Q: What does LAK on r2SCAN geometries give for a Ga atom (bonded to 4 O; 3.94 Å from the defect) at an O vacancy holding one H (charge +1; as H on metal; the missing O was bonded to 2 In and 1 Ga; nearest metals In at 1.9 Å, In at 2.1 Å, Ga at 2.8 Å, Zn at 3.3 Å and Ga at 3.4 Å) in amorphous In-Ga-Zn-O (In:Ga:Zn = 1:3:2) (remark: such values missed their lab check; a learned potential made the glass)?
A: The ⁷¹Ga quadrupole coupling constant (C_Q) is 16.9 MHz.

Task: estimate the r2SCAN meta-GGA result for a Ga atom (with a share of the trapped electrons; neighbours O at 1.93, 1.93 and 1.94 Å; nearest metal Zn at 2.47 Å; 1.46 Å from the defect) at an O vacancy (charge 0; the missing O was bonded to 2 Ga and 1 Zn; nearest metals Zn at 1.3 Å, Ga at 1.5 Å, Ga at 2.9 Å, Ga at 3.2 Å and Ga at 3.3 Å) in amorphous In-Ga-Zn oxide (In:Ga:Zn = 1:4:1) (remark: such values missed their lab check; a learned potential made the glass).
Answer: ⁷¹Ga quadrupole coupling constant (C_Q) -26.2 MHz and electric field gradient asymmetry parameter 0.38

Task: estimate the LAK on r2SCAN geometries result for a Ga atom (bonded to 4 O; 3.63 Å from the defect) at interstitial H (charge -1; as a hydroxyl; nearest metals Ga at 2.4 Å, In at 2.7 Å, Ga at 2.8 Å, Ga at 3.1 Å and Ga at 3.2 Å) in In-Ga-O in the amorphous phase (In:Ga at. ratio 1:2) (remark: such values missed their lab check; a learned potential made the glass; metals trap two of the electrons, and in HSE06 such forms are almost never as stable as charge +1; includes a lasting rearrangement of the glass).
Answer: ⁷¹Ga quadrupole coupling constant (C_Q) -19.9 MHz

Task: estimate the HSE06 on r2SCAN geometries result for a Ga atom (neighbours O at 1.80, 1.88 and 1.90 Å; H at 1.73 Å; nearest metal In at 3.21 Å; 1.73 Å from the defect) at an O vacancy holding one H (charge +1; as H on metal; the missing O was bonded to 2 In and 1 Ga; nearest metals Ga at 1.9 Å, In at 2.1 Å, In at 2.2 Å, In at 3.4 Å and In at 3.6 Å) in In-Ga-O in the amorphous phase (In:Ga at. ratio 2:1) (remark: such values missed their lab check; a learned potential made the glass).
Answer: ⁷¹Ga quadrupole coupling constant (C_Q) -23.7 MHz and electric field gradient asymmetry parameter 0.74

Task: estimate the HSE06 on r2SCAN geometries result for a Ga atom (bonded to 4 O at 1.82 to 1.88 Å) in amorphous In-Ga-Zn-O (In:Ga:Zn = 1:3:6) (melt-quench model no. 8, without defects) (remark: such values missed their lab check; a learned potential made the glass).
Answer: ⁷¹Ga quadrupole coupling constant (C_Q) 6.5 MHz

Task: estimate the HSE06 on r2SCAN geometries result for a Ga atom (neighbours O at 1.88, 1.89, 1.93 and 1.98 Å; H at 1.68 Å; nearest metal Ga at 2.78 Å; 1.68 Å from the defect) at interstitial H (charge -1; as H on metal; nearest metals Ga at 1.7 Å, Ga at 1.8 Å, Ga at 2.8 Å, Ga at 3.0 Å and Ga at 3.6 Å) in Ga-Zn-O in the amorphous phase (Ga:Zn at. ratio 5:1) (remark: such values missed their lab check; a learned potential made the glass; usually not the lowest form at this charge; includes a lasting rearrangement of the glass).
Answer: ⁷¹Ga quadrupole coupling constant (C_Q) 24.4 MHz and electric field gradient asymmetry parameter 0.09

Q: What does r2SCAN meta-GGA give for a Ga atom (bonded to 4 O; 3.83 Å from the defect) at an O vacancy with one H 3.8 Å away (charge -1; as H on metal; the missing O was bonded to 2 Ga and 1 Zn; the metals nearest to the vacant site are Zn at 1.7 Å, Ga at 1.8 Å, Zn at 2.1 Å, Zn at 2.4 Å and Zn at 2.8 Å) in Ga-Zn-O in the amorphous phase (Ga:Zn at. ratio 1:2) (remark: such values missed their lab check; a learned potential made the glass; metals trap two of the electrons, and in HSE06 such forms are almost never as stable as charge +1)?
A: The ⁷¹Ga quadrupole coupling constant (C_Q) is -7.0 MHz and the electric field gradient asymmetry parameter is 0.09.

Q: What does HSE06 on r2SCAN geometries give for a Ga atom (bonded to 4 O at 1.84 to 1.86 Å) (the higher in coupling of 2 such) in Ga-Zn-O in the amorphous phase (Ga:Zn at. ratio 2:1) (melt-quench model no. 3, without defects) (remark: such values missed their lab check; a learned potential made the glass)?
A: The ⁷¹Ga quadrupole coupling constant (C_Q) is 8.2 MHz.

Task: estimate the LAK on r2SCAN geometries result for a Ga atom (neighbours O at 1.85, 1.93, 1.94 and 2.05 Å; H at 1.65 Å; nearest metal Zn at 2.70 Å; 1.65 Å from the defect) at interstitial H (charge -1; as H on metal; nearest metals Ga at 1.6 Å, In at 1.9 Å, Zn at 2.7 Å, Zn at 3.0 Å and Ga at 3.2 Å) in amorphous In-Ga-Zn-O (In:Ga:Zn = 2:1:3) (remark: such values missed their lab check; a learned potential made the glass; usually not the lowest form at this charge; the sign means little, as η is near 1).
Answer: ⁷¹Ga quadrupole coupling constant (C_Q) -12.8 MHz and electric field gradient asymmetry parameter 0.95

Q: What does HSE06 on r2SCAN geometries give for a Ga atom (bonded to 4 O; 3.81 Å from the defect) at an O vacancy (charge +2; the missing O was bonded to 1 Ga and 2 Zn; nearest metals Zn at 2.1 Å, Zn at 2.3 Å, Ga at 2.9 Å, Zn at 3.1 Å and Zn at 3.2 Å) in amorphous In-Ga-Zn oxide (In:Ga:Zn = 1:1:4) (remark: such values missed their lab check; a learned potential made the glass)?
A: The ⁷¹Ga quadrupole coupling constant (C_Q) is -13.5 MHz.

Task: estimate the r2SCAN meta-GGA result for a Ga atom (bonded to 5 O at 1.87 to 2.14 Å) in amorphous InGaZnO4 (cooled at 3 K/ps) (defect-free, quenched sample 6) (remark: such values missed their lab check; a learned potential made the glass).
Answer: ⁷¹Ga quadrupole coupling constant (C_Q) -17.3 MHz and electric field gradient asymmetry parameter 0.45

Q: What does r2SCAN meta-GGA give for a Ga atom (bonded to 4 O; 2.27 Å from the defect) at an O vacancy (charge +2; the missing O was bonded to 2 Ga and 1 Zn; nearest metals Ga at 1.7 Å, Ga at 2.3 Å, Zn at 2.5 Å, Ga at 3.4 Å and Zn at 3.7 Å) in amorphous In-Ga-Zn-O (In:Ga:Zn = 2:3:1) (remark: such values missed their lab check; a learned potential made the glass; includes a lasting rearrangement of the glass)?
A: The ⁷¹Ga quadrupole coupling constant (C_Q) is -22.0 MHz and the electric field gradient asymmetry parameter is 0.65.

Q: What does HSE06 on r2SCAN geometries give for a Ga atom (bonded to 5 O; 2.43 Å from the defect) at an O vacancy (charge 0; the missing O was bonded to 3 In and 1 Ga; nearest metals In at 1.7 Å, In at 2.0 Å, Ga at 2.4 Å, In at 2.7 Å and In at 3.6 Å) in amorphous In-Ga oxide (In:Ga = 3:1) (remark: such values missed their lab check; a learned potential made the glass)?
A: The ⁷¹Ga quadrupole coupling constant (C_Q) is 39.7 MHz.

Q: What does HSE06 on r2SCAN geometries give for a Ga atom (bonded to 4 O; 3.68 Å from the defect) at an O vacancy (charge 0; the missing O was bonded to 3 Ga; nearest metals Ga at 1.4 Å, Ga at 1.8 Å, Ga at 2.2 Å, Ga at 3.4 Å and Ga at 3.4 Å) in In-Ga-O in the amorphous phase (In:Ga at. ratio 1:5) (remark: such values missed their lab check; a learned potential made the glass)?
A: The ⁷¹Ga quadrupole coupling constant (C_Q) is 11.4 MHz.

Task: estimate the HSE06 on r2SCAN geometries result for a Ga atom (bonded to 5 O at 1.86 to 2.02 Å) in amorphous In-Ga-Zn-O (In:Ga:Zn = 3:2:1) (melt-quench model no. 7, without defects) (remark: such values missed their lab check; a learned potential made the glass).
Answer: ⁷¹Ga quadrupole coupling constant (C_Q) 15.1 MHz

Task: estimate the LAK on r2SCAN geometries result for a Ga atom (bonded to 4 O; 3.35 Å from the defect) at an O vacancy (charge +2; the missing O was bonded to 2 In and 2 Zn; nearest metals Zn at 1.8 Å, In at 2.3 Å, In at 2.3 Å, Zn at 2.8 Å and Ga at 3.3 Å) in amorphous In-Ga-Zn-O (In:Ga:Zn = 1:1:2) (remark: such values missed their lab check; a learned potential made the glass; the sign means little, as η is near 1).
Answer: ⁷¹Ga quadrupole coupling constant (C_Q) 19.1 MHz

Task: estimate the LAK on r2SCAN geometries result for a Ga atom (bonded to 4 O; 2.77 Å from the defect) at an O vacancy holding one H (charge +1; as H on metal; the missing O was bonded to 2 Ga and 1 Zn; nearest metals Ga at 1.8 Å, Zn at 1.9 Å, Ga at 2.8 Å, Ga at 3.2 Å and In at 3.5 Å) in amorphous In-Ga-Zn oxide (In:Ga:Zn = 10:1:1) (remark: such values missed their lab check; a learned potential made the glass; the sign means little, as η is near 1).
Answer: ⁷¹Ga quadrupole coupling constant (C_Q) 17.6 MHz

Task: estimate the HSE06 on r2SCAN geometries result for a Ga atom (bonded to 5 O; 3.87 Å from the defect) at an O vacancy holding one H (charge +1; as H on metal; the missing O was bonded to 2 In and 1 Zn; nearest metals In at 2.1 Å, Zn at 2.5 Å, Zn at 2.6 Å, In at 2.7 Å and Zn at 3.2 Å) in amorphous In-Ga-Zn-O (In:Ga:Zn = 2:1:2) (remark: such values missed their lab check; a learned potential made the glass).
Answer: ⁷¹Ga quadrupole coupling constant (C_Q) -19.2 MHz

Task: estimate the LAK on r2SCAN geometries result for a Ga atom (bonded to 5 O; 3.77 Å from the defect) at an O vacancy (charge 0; the missing O was bonded to 3 Ga; nearest metals Ga at 1.6 Å, Ga at 1.6 Å, Ga at 2.7 Å, Ga at 3.1 Å and Ga at 3.6 Å) in Ga2O3 with an amorphous structure (remark: such values missed their lab check; a learned potential made the glass; the sign means little, as η is near 1).
Answer: ⁷¹Ga quadrupole coupling constant (C_Q) -9.5 MHz

Q: What does HSE06 on r2SCAN geometries give for a Ga atom (with a share of the trapped electrons; neighbours O at 1.87, 1.88 and 1.94 Å; nearest metal Zn at 2.44 Å; 1.55 Å from the defect) at an O vacancy (charge 0; the missing O was bonded to 1 Ga and 3 Zn; nearest metals Ga at 1.5 Å, Zn at 1.6 Å, Zn at 2.7 Å, Zn at 2.8 Å and Zn at 3.1 Å) in Ga-Zn-O in the amorphous phase (Ga:Zn at. ratio 1:5) (remark: such values missed their lab check; a learned potential made the glass)?
A: The ⁷¹Ga quadrupole coupling constant (C_Q) is -18.3 MHz and the electric field gradient asymmetry parameter is 0.77.

Q: What does r2SCAN meta-GGA give for a Ga atom (bonded to 4 O; to 5 O without the defect; 3.29 Å from the defect) at an O vacancy holding one H (charge -1; as H on metal; the missing O was bonded to 2 In and 1 Ga; nearest metals Ga at 1.5 Å, In at 1.8 Å, In at 2.3 Å, Ga at 3.0 Å and Ga at 3.3 Å) in In-Ga-O in the amorphous phase (In:Ga at. ratio 1:1) (remark: such values missed their lab check; a learned potential made the glass; it may ionize in a larger cell; metals trap two of the electrons, and in HSE06 such forms are almost never as stable as charge +1; the sign means little, as η is near 1)?
A: The ⁷¹Ga quadrupole coupling constant (C_Q) is -17.9 MHz and the electric field gradient asymmetry parameter is 0.98.

Q: What does HSE06 on r2SCAN geometries give for a Ga atom (bonded to 3 O; to 4 O without the defect; 1.54 Å from the defect) at an O vacancy with one H 3.9 Å away (charge -1; as H on metal; the missing O was bonded to 3 Ga; the metals nearest to the vacant site are Ga at 1.3 Å, Ga at 1.5 Å, Zn at 1.8 Å, Zn at 3.2 Å and Zn at 3.3 Å) in Ga-Zn-O in the amorphous phase (Ga:Zn at. ratio 1:1) (remark: such values missed their lab check; a learned potential made the glass; metals trap two of the electrons)?
A: The ⁷¹Ga quadrupole coupling constant (C_Q) is 10.8 MHz.

Q: What does HSE06 on r2SCAN geometries give for a Ga atom (bonded to 4 O; 3.74 Å from the defect) at an O vacancy (charge 0; the missing O was bonded to 2 In and 2 Zn; nearest metals Zn at 1.4 Å, Zn at 1.5 Å, In at 2.4 Å, In at 2.6 Å and Zn at 3.6 Å) in amorphous In-Ga-Zn-O (In:Ga:Zn = 3:1:1) (remark: such values missed their lab check; a learned potential made the glass)?
A: The ⁷¹Ga quadrupole coupling constant (C_Q) is 11.3 MHz.